{"compound": "(02-21)-oriented rhombohedral Ir13 Mn4 Nd2 surface", "space_group": "R3m, no. 160", "method": "r²SCAN", "surface energy σ [J/m^2]": 2.10}
{"compound": "(100)-oriented monoclinic Li3 Ni4 O8 Sb1 surface", "space_group": "C2/m, no. 12", "method": "r2SCAN+U", "remark": "may be polar", "surface energy σ [J/m^2]": 1.27}
{"compound": "BaAl2Ge2", "space_group": "P-3m1", "system": "(10-11) surface", "method": "r²SCAN", "surface energy σ [J/m^2]": 0.49}
{"compound": "(001)-oriented orthorhombic Cu4 Er3 Ge4 surface", "space_group": "Immm, no. 71", "method": "r²SCAN", "surface energy σ [J/m^2]": 1.62}
{"compound": "(100)-oriented cubic Ag1 Ba6 Na23 surface", "space_group": "Fm-3m, no. 225", "method": "r²SCAN", "surface energy σ [J/m^2]": 0.26}
{"compound": "(11-21)-oriented trigonal Ti1 V8 W3 surface", "space_group": "P3m1, no. 156", "method": "r²SCAN", "surface energy σ [J/m^2]": 3.13}
{"compound": "(21-30)-oriented hexagonal Co3 Fe1 Ni3 surface", "space_group": "P6_3/m, no. 176", "method": "r²SCAN", "surface energy σ [J/m^2]": 2.42}
{"compound": "(001)-oriented tetragonal F12 P2 Sr1 surface", "space_group": "P-4m2, no. 115", "method": "r2SCAN+rVV10", "surface energy σ [J/m^2]": 0.08}
{"compound": "Ta2Mo5", "space_group": "R-3m", "system": "(02-21) surface", "method": "r²SCAN", "surface energy σ [J/m^2]": 3.39}
{"compound": "Eu4In2N", "space_group": "I41/amd", "system": "(100) surface", "method": "r²SCAN", "surface energy σ [J/m^2]": 0.72}
{"compound": "(101)-oriented tetragonal Al1 B1 Li2 O4 surface", "space_group": "I-4, no. 82", "method": "r²SCAN", "surface energy σ [J/m^2]": 1.13}
{"compound": "In8Ru(PF6)7F6", "space_group": "P-1", "system": "(011) surface", "method": "r²SCAN", "surface energy σ [J/m^2]": 0.07}
{"compound": "(112)-oriented tetragonal Dy1 P2 Rh2 surface", "space_group": "P4/nmm, no. 129", "method": "r²SCAN", "surface energy σ [J/m^2]": 1.01}
{"compound": "Ca4TiN4", "space_group": "P-1", "system": "(1-12) surface", "method": "r²SCAN", "surface energy σ [J/m^2]": 1.21}
{"compound": "Ba2CuO2Cl", "space_group": "R-3m", "system": "(10-14) surface", "method": "r²SCAN", "surface energy σ [J/m^2]": 0.42}
{"compound": "Pb3V2O8", "space_group": "P21/c", "system": "(11-1) surface", "method": "r²SCAN", "surface energy σ [J/m^2]": 0.37}
{"compound": "ZrGeO3", "space_group": "R-3", "system": "(0001) surface", "method": "r2SCAN+rVV10", "surface energy σ [J/m^2]": 0.13}
{"compound": "(10-10)-oriented hexagonal In1 N2 Sc3 surface", "space_group": "P6_3/mmc, no. 194", "method": "r²SCAN", "surface energy σ [J/m^2]": 1.31}
{"compound": "Sc2AgZn16", "space_group": "R3m", "system": "(11-20) surface", "method": "r²SCAN", "surface energy σ [J/m^2]": 1.20}
{"compound": "(112)-oriented triclinic Ag8 Bi7 Cl40 K8 Rh1 surface", "space_group": "P-1, no. 2", "method": "r²SCAN", "surface energy σ [J/m^2]": 0.15}
{"compound": "(001)-oriented orthorhombic O1 Pt1 Y3 surface", "space_group": "Cmcm, no. 63", "method": "r2SCAN+rVV10", "surface energy σ [J/m^2]": 1.24}
{"compound": "Mg5ZrPd6", "space_group": "Immm", "system": "(123) surface", "method": "r²SCAN", "surface energy σ [J/m^2]": 1.23}
{"compound": "(110)-oriented tetragonal Ir5 Ru3 surface", "space_group": "I-4m2, no. 119", "method": "r²SCAN", "surface energy σ [J/m^2]": 3.18}
{"compound": "(111)-oriented cubic Mn1 Os1 Ta2 surface", "space_group": "Fm-3m, no. 225", "method": "r²SCAN", "surface energy σ [J/m^2]": 2.68}
{"compound": "(01-12)-oriented rhombohedral Fe7 Ta6 surface", "space_group": "R-3m, no. 166", "method": "r²SCAN", "surface energy σ [J/m^2]": 2.98}
{"compound": "(210)-oriented cubic Fe3 N1 Ni2 surface", "space_group": "P4_132, no. 213", "method": "r2SCAN+rVV10", "surface energy σ [J/m^2]": 2.50}
{"compound": "(21-30)-oriented hexagonal Fe3 Ge1 Mn2 surface", "space_group": "P6_3/mmc, no. 194", "method": "r²SCAN", "surface energy σ [J/m^2]": 1.75}
{"compound": "(102)-oriented monoclinic O3 P4 S6 surface", "space_group": "P2_1/m, no. 11", "method": "r2SCAN+rVV10", "surface energy σ [J/m^2]": 0.13}
{"compound": "(01-18)-oriented rhombohedral B2 Ga2 O7 Sr1 surface", "space_group": "R-3c, no. 167", "method": "r²SCAN", "surface energy σ [J/m^2]": 0.72}
{"compound": "Y2ZrCo2", "space_group": "Immm", "system": "(001) surface", "method": "r²SCAN", "surface energy σ [J/m^2]": 1.30}
{"compound": "(023)-oriented orthorhombic Hf4 N2 Zn1 surface", "space_group": "Cmcm, no. 63", "method": "r²SCAN", "surface energy σ [J/m^2]": 2.14}
{"compound": "(102)-oriented orthorhombic Cu3 La2 Pd1 surface", "space_group": "Fmmm, no. 69", "method": "r²SCAN", "surface energy σ [J/m^2]": 0.98}